Formula, Space group, System, Method, Remark, Result
"elementary step CH3CH2OH* ⟶ CH2CH2OH* + H* on a Ru(0001) surface precovered with trimethylenemethane, C(CH2)3, at 2.9 nm⁻²", -, "1.02 nm² cell, tmm: trimethylenemethane", harmonic transition-state theory on rev-vdW-DF2, this method missed its lab check on clean surfaces' barriers, "base-10 logarithm of the forward reaction rate constant in s⁻¹ at 200 °C -2.4; base-10 logarithm of the forward reaction rate constant in s⁻¹ at 300 °C -0.2; base-10 logarithm of the forward reaction rate constant in s⁻¹ at 400 °C 1.4; log10(k_rev/s⁻¹) at 300 °C, per site at unit coverages 5.2; log10 of the probability of reaction per impinging gas molecule at 300 °C, provided the layer does not block it -13.2"
MoP, #187, "Ga diffusion by exchange with a vacancy, Mo-site substitutional–vacancy pair, vacancy also on the Mo site", PBEsol on r2SCAN geometries, the same calculation in r2SCAN missed its lab check; a structure wasn't relaxed in its final electronic state, Q at fixed vacancy concentration 3.39 eV
amorphous phase of In-Ga-Zn-O with 1:1:2 cation stoichiometry, -, "Zn atom (bonded to 4 O; 3.66 Å from the defect) at interstitial H (charge -1; as H on metal; nearest metals Zn at 1.6 Å, Ga at 1.7 Å, Ga at 3.5 Å, In at 3.5 Å and In at 3.6 Å)", DFT (r2SCAN), "not checked against measurements; a learned potential made the glass; usually not the lowest form at this charge; without the cell's charged background, about 0.2 eV higher per unit of positive charge; with the core hole its sign may differ", initial-state Zn 1s binding energy relative to the average for zinc in the defect-free film 0.14 eV; change in the atom's initial-state Zn 1s binding energy on introducing the defect 0.08 eV
an O vacancy with added N near the interface of HfO2/SiO2 on Si(001), -, "0.1 Å into the amorphous SiO2 from interface 1, the upper (001) face of Si against SiO2", hybrid DFT (HSE06), one site in one model; not checked against measurements, "reaction energy ΔE for passivation with a reservoir of N2 molecules (Fermi level in the middle of the silicon band gap, negative when exothermic) -0.32 eV; passivation energy with NH3, releasing 3/2 H2 (negative if exothermic, Fermi level at Si midgap) 0.79 eV"
hydroxylated α-Al2O3(0001) surface with 15.3 bridging OH groups per nm², -, "surface O atom (bonded to Al, and to W of the adsorbate; 0.7 Å above the adsorbate-free surface's top heavy atom) beside the adsorbed product of the step O-H* + WCl5 → O-WCl4* + HCl, θ = 0.73 nm⁻²", r2SCAN+rVV10, the product may have lower forms, O–Al bond length 2.11 angstrom; r(O_surf–W_ads) 1.72 angstrom
"bare Ge(100), with buckled dimers (p(2×2))", -, "surface Ge atom (bonded to 3 Ge, and to Zr of the adsorbate; 0.4 Å below the adsorbate-free surface's top heavy atom; one of 2 alike) beside the adsorbed product of the step ZrCl4 → ZrCl3* + Cl*, coverage 0.78 per nm²", r2SCAN+rVV10, the product may have lower forms, shortest Ge–Ge bond length 2.42 angstrom; longest Ge–Ge bond length 2.51 angstrom; r(Ge_surf–Zr_ads) 2.72 angstrom
wurtzite ZnO, #186, "substitutional Sn on the Zn site, spin-polarized, total moment 0 μB at charge state +2 and 1 μB at charge state +1", DD-r2SCAN, -, (+2/+1) CTL above the VBM 2.85 eV; (+2/+1) CTL below the CBM 0.50 eV
gaseous Nb(NtBu)Br3, -, name: tribromo(tert-butylimido)niobium, binary-encounter-Bethe (BEB) theory on G0W0 levels//ωB97X-D3(BJ), not checked against measurements, total electron ionization cross section at 70 eV 30.8 Å²; total electron ionization cross section at 100 eV 29.3 Å²; total electron ionization cross section at 200 eV 22.6 Å²; total electron ionization cross section at 500 eV 13.0 Å²; total electron ionization cross section at 1000 eV 7.79 Å²
pristine (-111) facet of m-HfO2, -, "C atom (in C4H10Ga; bonded to 3 H and C; 2.3 Å above the adsorbate-free surface's top heavy atom) of the adsorbed product of the step GaEt3 → GaEt2* + Et*, θ = 0.76 nm⁻²", r2SCAN ΔSCF on r2SCAN+rVV10 geometries, "its lab check passed, but had no case like this; the product may have lower forms", BE(C 1s) relative to E_vac of the surface prior to adsorption (single-line experimental calibration) 290.01 eV
surface dissociation step CH3CH2CCHCHCHCH* + * → CH3CH2CCHCCHCH* + H* on Co/Si-terminated CoSi2(110), -, -, r2SCAN+rVV10//rev-vdW-DF2, the same calculation in rev-vdW-DF2 missed its lab check, activation energy (Ea) relative to the adsorbed reactant state 0.47 eV
4H-SiC, #186, "substitutional vanadium on the Si site paired with substitutional P on the C site, 4H polytype, charge +2, on the C site with 4 Si at 1.89 Å and the Si site with 4 C at 1.88 to 1.89 Å, atom: P with 3 Si at 2.18 Å and 1 V at 2.34 Å, part of the defect", DFT (r2SCAN), -, ground-state Bader charge of P -1.69 e
amorphous phase of In-Ga-Zn-O with 2:3:1 cation stoichiometry, -, "Ga atom (bonded to 4 O at 1.84 to 1.91 Å), pristine structure from quench run 4", r2SCAN with semicore states, such values missed their lab check; a learned potential made the glass, NQCC C_Q for Ga-71 13.1 MHz
amorphous In-Ga oxide (In:Ga = 2:1), -, "O atom (bonded to 3 In and 1 Ga; 3.26 Å from the defect) at an O vacancy (charge +2; the missing O was bonded to 2 In and 1 Ga; nearest metals Ga at 2.0 Å, In at 2.0 Å, In at 2.5 Å, In at 3.4 Å and In at 3.4 Å)", LAK on r2SCAN geometries, such values missed their lab check; a learned potential made the glass, electric quadrupole coupling constant C_Q of the O-17 nucleus 4.12 MHz
P_i in amorphous Ti38B25N37, -, "initial guess: largest voids, structure relaxed, mean across sites", DFT (r2SCAN), a learned potential made the glass, Bader charge of P at the saddle point of the lowest-barrier hop -0.54 e; VB(P) at the TS of the lowest-Ea hop 18.4 Å3; on-site magnetic moment of phosphorus at the saddle point of the lowest-activation-energy hop 0 Bohr magnetons; shortest interatomic distance to P at the saddle point of the minimum-barrier jump 1.85 angstrom
"WSe2 (2H polytype, P63/mmc) containing 6.7×10²⁰ Fe atoms per cm³ on 4.17% of its W lattice sites", -, "bulk layered solid, neutral supercell doping, frozen undoped r2SCAN+rVV10 lattice, site point group -6m2", r2SCAN+rVV10, "not checked against measurements; another form is close in energy, and other methods may prefer it", interatomic distance from Fe averaged over its first nearest neighbors (1NN) 2.545 angstrom; Fe off-center displacement 0.00 angstrom; net magnetisation per impurity atom 2 Bohr magnetons; mean undoped-host bond length at the substitution site 2.533 angstrom; average linear lattice strain if the cell were allowed to relax 0.041 %; c-axis lattice strain upon cell relaxation -0.200 %
Ga2O3 (amorphous), -, "Ga atom (bonded to 4 O; 3.16 Å from the defect) at an O vacancy holding one H (charge +1; as H on metal; the missing O was bonded to 3 Ga; nearest metals Ga at 1.9 Å, Ga at 1.9 Å, Ga at 2.2 Å, Ga at 3.2 Å and Ga at 3.4 Å)", DFT (r2SCAN), "not checked against measurements; a learned potential made the glass; without the cell's charged background, about 0.2 eV higher per unit of positive charge; with the core hole its sign may differ", initial-state Ga 1s binding energy relative to the average for gallium in the defect-free film 0.03 eV; change in the atom's initial-state Ga 1s binding energy on introducing the defect 0.08 eV